Calculated properties

Calculations on randomly distributed substitutional Al on Ta sites in TaC (tantalum carbide) (space group Fm-3m) (12% of Ta sites, equivalent to 5.8 per 100 total lattice sites) with DFT-PBEsol yield a typical distance from Al to the nearest Al of 3.06 Å, a typical distance from Al to the nearest Ta of 3.07 Å, a typical distance from Al to the nearest C of 2.15 Å, a typical distance from Ta to the nearest Ta of 3.11 Å, a typical distance from Ta to the nearest C of 2.20 Å and a typical distance from C to the nearest C of 3.09 Å.
Calculations on site-exchange disorder in intermetallic TiAl (space group P4/mmm) (degree of long-range order η = 0.49, 1 for perfect order, 0 for a random alloy) with DFT-PBEsol yield a typical distance from Al to the nearest Al of 2.78 Å, a typical distance from Al to the nearest Ti of 2.77 Å and a typical distance from Ti to the nearest Ti of 2.77 Å.
Calculations on randomly distributed Al vacancies in intermetallic OsAl (space group Pm-3m) (12% of Al sites, equivalent to 6.1 per 100 total lattice sites) with DFT-PBEsol yield a typical distance from Al to the nearest Al of 2.86 Å, a typical distance from Al to the nearest Os of 2.54 Å and a typical distance from Os to the nearest Os of 2.82 Å.
Calculations on site-exchange disorder in intermetallic CuAl (space group C2/m) (degree of long-range order η = 0.90, 1 for perfect order, 0 for a random alloy) with DFT-PBEsol yield a typical distance from Al to the nearest Al of 2.82 Å, a typical distance from Al to the nearest Cu of 2.44 Å and a typical distance from Cu to the nearest Cu of 2.53 Å.
With DFT-PBEsol, we obtain for randomly distributed substitutional Mo on Al sites in intermetallic Mo3Al (space group Pm-3n) (48% of Al sites, equivalent to 12.0 per 100 total lattice sites) a typical distance from Al to the nearest Al of 4.26 Å, a typical distance from Al to the nearest Mo of 2.74 Å and a typical distance from Mo to the nearest Mo of 2.47 Å.
With DFT-PBEsol, we obtain for randomly placed Al atoms on W sites in W (space group Im-3m) (12.0 per 100 lattice sites) a typical distance from Al to the nearest Al of 2.94 Å, a typical distance from Al to the nearest W of 2.71 Å and a typical distance from W to the nearest W of 2.68 Å.
With DFT-PBEsol, we obtain for randomly placed Ru atoms on Al sites in Ru2Al3 (space group I4/mmm) (12.0 per 100 lattice sites, or 20% of the Al sites) (remark: a cell changed shape, which a film might not allow) a typical distance from Al to the nearest Al of 2.72 Å, a typical distance from Al to the nearest Ru of 2.51 Å and a typical distance from Ru to the nearest Ru of 2.62 Å.
With DFT-PBEsol, we obtain for randomly distributed substitutional Al on Mo sites in Mo (space group Im-3m) (3.0 defects per 100 lattice sites) a typical distance from Al to the nearest Al of 5.30 Å, a typical distance from Al to the nearest Mo of 2.72 Å and a typical distance from Mo to the nearest Mo of 2.68 Å.
Calculations on amorphous Ru65Al35 (melt-quenched) with DFT-PBEsol (remark: a learned potential made the glass) yield a typical distance from Al to the nearest Al of 2.70 Å, a typical distance from Al to the nearest Ru of 2.48 Å and a typical distance from Ru to the nearest Ru of 2.53 Å.
Calculations on randomly distributed substitutional Rh on Al sites in intermetallic RhAl (space group Pm-3m) (12% of Al sites, equivalent to 6.1 per 100 total lattice sites) with DFT-PBEsol yield a typical distance from Al to the nearest Al of 2.95 Å, a typical distance from Al to the nearest Rh of 2.53 Å and a typical distance from Rh to the nearest Rh of 2.68 Å.
With DFT-PBEsol, we obtain for randomly distributed Cu vacancies in intermetallic Cu3Al (space group Pmmn) (8% of Cu sites, equivalent to 6.2 per 100 total lattice sites) (remark: a cell changed shape, which a film might not allow) a typical distance from Al to the nearest Al of 3.57 Å, a typical distance from Al to the nearest Cu of 2.50 Å and a typical distance from Cu to the nearest Cu of 2.51 Å.
With DFT-PBEsol, we obtain for amorphous NiAl (a-NiAl) (melt-and-quench method) (remark: a learned potential made the glass) a typical distance from Al to the nearest Al of 2.66 Å, a typical distance from Al to the nearest Ni of 2.36 Å and a typical distance from Ni to the nearest Ni of 2.47 Å.
Calculations on antisite disorder in LiAl (space group Fd-3m) (long-range order parameter 0.75, where 1 is ordered and 0 random) with DFT-PBEsol yield a typical distance from Al to the nearest Al of 2.73 Å, a typical distance from Al to the nearest Li of 2.73 Å and a typical distance from Li to the nearest Li of 2.71 Å.
Calculations on site-exchange disorder in intermetallic RuAl (space group Pm-3m) (degree of long-range order η = 0.00, 1 for perfect order, 0 for a random alloy) with DFT-PBEsol (remark: a cell changed shape, which a film might not allow) yield a typical distance from Al to the nearest Al of 2.63 Å, a typical distance from Al to the nearest Ru of 2.53 Å and a typical distance from Ru to the nearest Ru of 2.64 Å.
With DFT-PBEsol, we obtain for randomly distributed substitutional Al on Ir sites in Ir (space group Fm-3m) (5.8 defects per 100 lattice sites) a typical distance from Al to the nearest Al of 3.46 Å, a typical distance from Al to the nearest Ir of 2.68 Å and a typical distance from Ir to the nearest Ir of 2.69 Å.